Computed values

interstitial H in amorphous In-Ga-Zn oxide (In:Ga:Zn = 3:1:2), 168-atom sample no. 5; r2SCAN (remark: a learned potential made the glass; not checked against measurements); mean energy over all O sites, relative to the most stable form found (charge +1) 0.70 eV; standard deviation of the energy over all O sites (charge +1) 0.36 eV
amorphous mixed oxide of indium, gallium and zinc in the atomic proportions 1:3:2, Ga atom (neighbours O at 1.80, 1.84 and 1.84 Å; nearest metal Ga at 3.01 Å; 1.86 Å from the defect) with the most spin in its sphere at an O vacancy (charge +1; the missing O was bonded to 1 In and 2 Ga; nearest metals Ga at 1.8 Å, Ga at 1.9 Å, In at 2.7 Å, Zn at 3.4 Å and In at 3.5 Å); r2SCAN (remark: not checked against measurements; a learned potential made the glass; this method's Ga and In couplings were 30 to 70% too small in two measured radicals; the isotropic part lacks core polarization; this form is never the stable one in HSE06); isotropic ⁶⁹Ga hyperfine coupling 822 MHz; principal ⁶⁹Ga hyperfine value (smallest in size) 770 MHz; principal ⁶⁹Ga hyperfine value (middle in size) 772 MHz; principal ⁶⁹Ga hyperfine value (largest in size) 925 MHz
reaction Ir(acac)* → Ir(CH3C(O)CC(CH3)O)* + H* on Ir(211), acac: acetylacetonate; r2SCAN+rVV10//rev-vdW-DF2 (remark: this method puts whole depositions too far uphill); reaction energy (each species adsorbed separately) -0.42 eV
the gas-phase dissociative electron attachment e⁻ + ReH3 → ReH2 + H⁻; B2GP-PLYP-D3(BJ)//ωB97X-D3(BJ) (remark: not checked against measurements; a ground state's spin is unsure); thermochemical threshold energy at 0 K 2.09 eV
BaCu8P4 (barium copper phosphide) (I4/m), r2SCAN structure; r2SCAN; product ρλ of resistivity and mean free path (constant mean free path, along a) 31.5 ×10⁻¹⁶ Ω m²; product ρλ of resistivity and mean free path (constant mean free path, along c) 12.6 ×10⁻¹⁶ Ω m²; product ρλ of resistivity and mean free path (constant mean free path, from the conductivity's mean over directions) 20.9 ×10⁻¹⁶ Ω m²
Ba2Pd5Ge4 (barium palladium germanide) (Cmce), r2SCAN structure, axes c < a < b; HSE06 + Boltzmann transport with a constant mean free path (remark: the same calculation in r2SCAN missed its lab check; so anisotropic that a polycrystal's value can lie far from the mean); apparent carrier density from the size of the mean Hall coefficient at 295 K 2.37 ×10²² cm⁻³; Hall mobility at 295 K per nm of mean free path 0.914 cm²/(V s)
diamond (111) face with all top-layer carbon atoms singly terminated by hydrogen, band of the C-H stretch of CH bonded to three C (3 modes per cell) at the reacting site after the step C-H* + SiMe3(NMe2) → C-SiMe3* + HNMe2, 0.9 nm² cell; r2SCAN+rVV10 (remark: the product may have lower forms); harmonic wavenumber (intensity-weighted mean) 3131 cm-1; anharmonic wavenumber (Morse estimate) 3012 cm-1; harmonic wavenumber with D in place of H 2297 cm-1
gaseous Fe(CO)4(OH2), name: aquatetracarbonyliron; binary-encounter-Bethe (BEB) theory on Hartree-Fock orbitals with an ωB97M-V threshold (remark: not checked against measurements; its ionization threshold is unsure; Hartree-Fock's electronic state may differ from DFT's); total electron-impact ionization cross section at 8 eV 0.0633 Å²; total electron-impact ionization cross section at 10 eV 0.368 Å²; total electron-impact ionization cross section at 12 eV 0.726 Å²; total electron-impact ionization cross section at 15 eV 1.28 Å²; total electron-impact ionization cross section at 20 eV 3.12 Å²; total electron-impact ionization cross section at 30 eV 7.84 Å²